{"compound": "TaWMoP3", "space_group": "R3", "method": "r²SCAN", "resistivity from phonons at 300 K (in the basal plane) [μΩ cm]": 21.88, "resistivity from phonons at 300 K (along c) [μΩ cm]": 11.01, "electron-phonon coupling constant λ": 0.347, "electrons' mean free path at 300 K [nm]": 7.038}
{"compound": "Hf2CoPdGe2", "space_group": "P3m1", "method": "r²SCAN", "resistivity from phonons at 300 K (in the basal plane) [μΩ cm]": 54.42, "resistivity from phonons at 300 K (along c) [μΩ cm]": 252.6, "electron-phonon coupling constant λ": 0.408, "electrons' mean free path at 300 K [nm]": 3.866}
{"compound": "TiMo5Sb2", "space_group": "P-4m2", "system": "on the lattice of TiV5Sb2", "method": "r²SCAN", "resistivity from phonons at 300 K (in the basal plane) [μΩ cm]": 13.59, "resistivity from phonons at 300 K (along c) [μΩ cm]": 17.86, "electron-phonon coupling constant λ": 0.414, "electrons' mean free path at 300 K [nm]": 7.415}
{"compound": "Mg3PtAu2", "space_group": "P4/mmm", "method": "r²SCAN", "resistivity from phonons at 300 K (in the basal plane) [μΩ cm]": 6.389, "resistivity from phonons at 300 K (along c) [μΩ cm]": 7.694, "electron-phonon coupling constant λ": 0.334, "electrons' mean free path at 300 K [nm]": 16.21}
{"compound": "LaAu2ZnAl2", "space_group": "P-3m1", "system": "on the lattice of LaAu2ZnGa2", "method": "r²SCAN", "resistivity from phonons at 300 K (in the basal plane) [μΩ cm]": 26.24, "resistivity from phonons at 300 K (along c) [μΩ cm]": 84.61, "electron-phonon coupling constant λ": 0.901, "electrons' mean free path at 300 K [nm]": 4.487}
{"compound": "BaZnGa2Mg", "space_group": "I-4m2", "system": "on the lattice of BaZnGa2Al", "method": "GGA-PBEsol", "resistivity from phonons at 300 K (in the basal plane) [μΩ cm]": 20.89, "resistivity from phonons at 300 K (along c) [μΩ cm]": 16.10, "electron-phonon coupling constant λ": 0.378, "electrons' mean free path at 300 K [nm]": 8.804}
{"compound": "Hf2CSb", "space_group": "R-3m", "method": "r²SCAN", "resistivity from phonons at 300 K (in the basal plane) [μΩ cm]": 24.88, "resistivity from phonons at 300 K (along c) [μΩ cm]": 96.08, "electron-phonon coupling constant λ": 0.708, "electrons' mean free path at 300 K [nm]": 4.020}
{"compound": "PdNiGe", "space_group": "P4/nmm", "system": "-1% uniaxial strain along [001]", "method": "GGA-PBEsol", "resistivity from phonons at 300 K (in the basal plane) [μΩ cm]": 11.06, "resistivity from phonons at 300 K (along c) [μΩ cm]": 12.18, "electron-phonon coupling constant λ": 0.115, "electrons' mean free path at 300 K [nm]": 25.15}
{"compound": "Ti5AgAl4", "space_group": "P4/mmm", "method": "r²SCAN", "resistivity from phonons at 300 K (in the basal plane) [μΩ cm]": 19.50, "resistivity from phonons at 300 K (along c) [μΩ cm]": 50.03, "electron-phonon coupling constant λ": 0.361, "electrons' mean free path at 300 K [nm]": 4.865}
{"compound": "LaScSbTe", "space_group": "R3m", "system": "same cell size and shape as LaYSbTe", "method": "r²SCAN", "resistivity from phonons at 300 K (in the basal plane) [μΩ cm]": 32.05, "resistivity from phonons at 300 K (along c) [μΩ cm]": 32.58, "electron-phonon coupling constant λ": 0.278, "electrons' mean free path at 300 K [nm]": 6.889}
{"compound": "Ir3Pt", "space_group": "P4/mmm", "method": "GGA-PBEsol", "resistivity from phonons at 300 K (in the basal plane) [μΩ cm]": 6.899, "resistivity from phonons at 300 K (along c) [μΩ cm]": 8.743, "electron-phonon coupling constant λ": 0.392, "electrons' mean free path at 300 K [nm]": 7.021}
{"compound": "CaScPt2Ga2", "space_group": "P-3m1", "system": "same cell size and shape as SrScPt2Ga2", "method": "GGA-PBEsol", "resistivity from phonons at 300 K (in the basal plane) [μΩ cm]": 21.03, "resistivity from phonons at 300 K (along c) [μΩ cm]": 53.41, "electron-phonon coupling constant λ": 0.557, "electrons' mean free path at 300 K [nm]": 4.809}
{"compound": "W2RuCuAl8", "space_group": "P312", "method": "GGA-PBEsol", "remark": "doubtful", "resistivity from phonons at 300 K (in the basal plane) [μΩ cm]": 171.0, "resistivity from phonons at 300 K (along c) [μΩ cm]": 274.9, "electron-phonon coupling constant λ": 1.320, "electrons' mean free path at 300 K [nm]": 1.051}
{"compound": "LaAgCuAl3", "space_group": "P-6m2", "method": "r²SCAN", "resistivity from phonons at 300 K (in the basal plane) [μΩ cm]": 17.71, "resistivity from phonons at 300 K (along c) [μΩ cm]": 17.38, "electron-phonon coupling constant λ": 0.295, "electrons' mean free path at 300 K [nm]": 11.16}
{"compound": "Mg5Ni", "space_group": "P4/mmm", "method": "r²SCAN", "resistivity from phonons at 300 K (in the basal plane) [μΩ cm]": 5.581, "resistivity from phonons at 300 K (along c) [μΩ cm]": 6.480, "electron-phonon coupling constant λ": 0.214, "electrons' mean free path at 300 K [nm]": 20.80}
{"compound": "TiV2N", "space_group": "P4/nmm", "method": "r²SCAN", "resistivity from phonons at 300 K (in the basal plane) [μΩ cm]": 36.08, "resistivity from phonons at 300 K (along c) [μΩ cm]": 51.85, "electron-phonon coupling constant λ": 0.528, "electrons' mean free path at 300 K [nm]": 3.038}
{"compound": "Ba2CuZnGa2", "space_group": "P-6m2", "method": "r²SCAN", "resistivity from phonons at 300 K (in the basal plane) [μΩ cm]": 48.01, "electron-phonon coupling constant λ": 0.837, "electrons' mean free path at 300 K [nm]": 2.368}
{"compound": "TiIr2In", "space_group": "I4/mmm", "system": "same cell size and shape as HfIr2In", "method": "GGA-PBEsol", "resistivity from phonons at 300 K (in the basal plane) [μΩ cm]": 56.42, "resistivity from phonons at 300 K (along c) [μΩ cm]": 6.905, "electron-phonon coupling constant λ": 0.267, "electrons' mean free path at 300 K [nm]": 11.38}
{"compound": "Zr2N", "space_group": "I41/amd", "method": "GGA-PBEsol", "resistivity from phonons at 300 K (in the basal plane) [μΩ cm]": 36.28, "resistivity from phonons at 300 K (along c) [μΩ cm]": 34.59, "electron-phonon coupling constant λ": 0.332, "electrons' mean free path at 300 K [nm]": 6.539}
{"compound": "Ti2PtPd", "space_group": "P4/mmm", "method": "r²SCAN", "resistivity from phonons at 300 K (in the basal plane) [μΩ cm]": 25.37, "resistivity from phonons at 300 K (along c) [μΩ cm]": 17.49, "electron-phonon coupling constant λ": 0.605, "electrons' mean free path at 300 K [nm]": 3.504}
{"compound": "V2CuC", "space_group": "R3m", "method": "r²SCAN", "resistivity from phonons at 300 K (in the basal plane) [μΩ cm]": 62.16, "resistivity from phonons at 300 K (along c) [μΩ cm]": 63.20, "electron-phonon coupling constant λ": 0.930, "electrons' mean free path at 300 K [nm]": 1.575}
{"compound": "NbV5", "space_group": "P-3m1", "method": "r²SCAN", "remark": "doubtful", "resistivity from phonons at 300 K (in the basal plane) [μΩ cm]": 50.70, "resistivity from phonons at 300 K (along c) [μΩ cm]": 44.71, "electron-phonon coupling constant λ": 1.488, "electrons' mean free path at 300 K [nm]": 1.340}
{"compound": "ZrAlN2", "space_group": "I41/amd", "system": "same cell size and shape as NbAlN2", "method": "r²SCAN", "resistivity from phonons at 300 K (in the basal plane) [μΩ cm]": 11.17, "resistivity from phonons at 300 K (along c) [μΩ cm]": 33.03, "electron-phonon coupling constant λ": 0.411, "electrons' mean free path at 300 K [nm]": 10.24}
{"compound": "BaZnGe", "space_group": "P63/mmc", "method": "GGA-PBEsol", "remark": "doubtful", "resistivity from phonons at 300 K (in the basal plane) [μΩ cm]": 55.37, "resistivity from phonons at 300 K (along c) [μΩ cm]": 175.9, "electron-phonon coupling constant λ": 0.257, "electrons' mean free path at 300 K [nm]": 7.588}
{"compound": "AlAu", "space_group": "P-3m1", "system": "(4+4) SL", "method": "GGA-PBEsol", "resistivity from phonons at 300 K (in the basal plane) [μΩ cm]": 8.635, "resistivity from phonons at 300 K (along c) [μΩ cm]": 8.618, "electron-phonon coupling constant λ": 0.396, "electrons' mean free path at 300 K [nm]": 12.64, "lab value": "AlAu (monoclinic B31, P21/m): resistivity 12.4 μΩ cm"}
{"compound": "Y3Cu2Ag", "space_group": "P4/mmm", "system": "same cell size and shape as Y3Au2Ag", "method": "r²SCAN", "resistivity from phonons at 300 K (in the basal plane) [μΩ cm]": 28.36, "resistivity from phonons at 300 K (along c) [μΩ cm]": 32.17, "electron-phonon coupling constant λ": 0.481, "electrons' mean free path at 300 K [nm]": 4.970}
{"compound": "CaIrGa3", "space_group": "I4mm", "method": "r²SCAN", "resistivity from phonons at 300 K (in the basal plane) [μΩ cm]": 23.77, "resistivity from phonons at 300 K (along c) [μΩ cm]": 32.47, "electron-phonon coupling constant λ": 0.761, "electrons' mean free path at 300 K [nm]": 4.994}
{"compound": "LaIrPt", "space_group": "P-6m2", "system": "same cell size and shape as LaIrNi", "method": "GGA-PBEsol", "remark": "doubtful", "resistivity from phonons at 300 K (in the basal plane) [μΩ cm]": 43.84, "resistivity from phonons at 300 K (along c) [μΩ cm]": 42.72, "electron-phonon coupling constant λ": 0.164, "electrons' mean free path at 300 K [nm]": 12.31}
{"compound": "Ga3NAs2", "space_group": "P3m1", "method": "GGA-PBEsol", "remark": "doubtful", "resistivity from phonons at 300 K (in the basal plane) [μΩ cm]": 72.83, "resistivity from phonons at 300 K (along c) [μΩ cm]": 180.3, "electron-phonon coupling constant λ": 0.205, "electrons' mean free path at 300 K [nm]": 9.832}
{"compound": "PtAl3", "space_group": "P-3m1", "method": "r²SCAN", "resistivity from phonons at 300 K (in the basal plane) [μΩ cm]": 8.887, "resistivity from phonons at 300 K (along c) [μΩ cm]": 14.10, "electron-phonon coupling constant λ": 0.461, "electrons' mean free path at 300 K [nm]": 11.38}
{"compound": "Hf2Ag", "space_group": "I4/mmm", "method": "r²SCAN", "resistivity from phonons at 300 K (in the basal plane) [μΩ cm]": 17.98, "resistivity from phonons at 300 K (along c) [μΩ cm]": 18.73, "electron-phonon coupling constant λ": 0.200, "electrons' mean free path at 300 K [nm]": 12.93}
{"compound": "Pt3In", "space_group": "P63/mmc", "method": "GGA-PBEsol", "resistivity from phonons at 300 K (in the basal plane) [μΩ cm]": 43.52, "resistivity from phonons at 300 K (along c) [μΩ cm]": 20.13, "electron-phonon coupling constant λ": 0.410, "electrons' mean free path at 300 K [nm]": 4.530}